First-principles data

We ran r2SCAN meta-GGA on hexagonal GaHoO3 (space group P63cm, No. 185) (remark: 4f moments left out) and found that its magnetic moment per atom is 0.00 μB/atom.
We ran GGA-PBEsol on Fe8Se18Sn (space group C2/c, No. 15) and found that its magnetic moment per atom is 0.00 μB/atom.
When Al12BaCd4S12Se9 (space group Fmm2, No. 42) is calculated with r2SCAN meta-GGA, the magnetic moment per atom is 0.00 μB/atom.
We ran r2SCAN meta-GGA on Si3W2 (space group I4/mmm, No. 139) and found that its magnetic moment per atom is 0.00 μB/atom.
When LaNiP2Pd (space group P4/nmm, No. 129) is calculated with r2SCAN meta-GGA, the magnetic moment per atom is 0.00 μB/atom.
We ran GGA-PBEsol on N6Re4V3 (space group P-6m2, No. 187) and found that its magnetic moment per atom is 0.00 μB/atom.
When double perovskite LuNbO6Sr2 is calculated with r2SCAN meta-GGA, the magnetic moment per atom is 0.00 μB/atom.
We ran r2SCAN+rVV10 on Ga2KPt (space group P-3m1, No. 164) and found that its magnetic moment per atom is 0.00 μB/atom.
When Ga(OH)2Cl (space group Cc) is calculated with r2SCAN meta-GGA, the magnetic moment per atom is 0.00 μB/atom.
When B2F12Hg3 (space group P-1, No. 2) is calculated with HSE06+D3, the magnetic moment per atom is 0.00 μB/atom.
When Hg7Si12O24 (space group P6/mmm) is calculated with HSE06 hybrid DFT, the magnetic moment per atom is 0.00 μB/atom.
When HgCdP8 (space group P-1) is calculated with r2SCANh, the magnetic moment per atom is 0.00 μB/atom.
When YGeCl (space group P4/nmm) is calculated with r2SCAN+rVV10, the magnetic moment per atom is 0.00 μB/atom.
When F6TaTl (space group R-3, No. 148) is calculated with r2SCAN meta-GGA, the magnetic moment per atom is 0.00 μB/atom.
We ran r2SCAN meta-GGA on B4HfMo (space group P6/mmm, No. 191) and found that its magnetic moment per atom is 0.00 μB/atom.
We ran r2SCAN+D4 on Bi4NbO7Cl3 (space group Cm) and found that its magnetic moment per atom is 0.00 μB/atom.
When In23MoSe30S6 (space group Cm) is calculated with r2SCAN+rVV10, the magnetic moment per atom is 0.00 μB/atom.
We ran r2SCAN+rVV10 on Ga2PtRb (space group R-3m, No. 166) and found that its magnetic moment per atom is 0.00 μB/atom.
When BaCl2OSr (space group C2/m, No. 12) is calculated with r2SCAN meta-GGA, the magnetic moment per atom is 0.00 μB/atom.
When As2BaNiO7 (space group P21/c, No. 14) is calculated with r2SCAN+U, the magnetic moment per atom is 0.00 μB/atom.
When TlBi7V8O32 (space group P2) is calculated with r2SCAN meta-GGA, the magnetic moment per atom is 0.00 μB/atom.
We ran r2SCAN meta-GGA on Mn3Ir7Si6 (space group R-3m) (remark: the magnetic order is undecided) and found that its magnetic moment per atom is 0.77 μB/atom.
We ran r2SCAN meta-GGA on N3Na2Re (space group Cmc21, No. 36) and found that its magnetic moment per atom is 0.00 μB/atom.
When La2LuN4Th (space group P2/m, No. 10) is calculated with r2SCAN meta-GGA, the magnetic moment per atom is 0.00 μB/atom.